DFT results

* SnGe2Si7 (Imm2, no. 44), Co atom occupying a Si lattice site (Co_Si) (site 4 of 7), 1 of 35 replaced: GFN1-xTB (tight binding) computed energy of the lowest unoccupied state relative to the highest occupied state 0.000 eV
* nickel disilicide, (311) thin film, with a thickness of about 15 Å: DFT-PBEsol unit cell dimension a 3.810 Å, b 12.64 Å, average nearest-neighbor distance 2.292 Å, geometric thickness (center to center of the outermost atoms) 13.61 Å
* CsRbNiCl5 (Imm2, no. 44): PET-OMat-S (machine-learned potential) bulk modulus B 10 GPa
* Cu4SnSb (F-43m, no. 216): DFT-r2SCAN unit cell dimension a 7.213 Å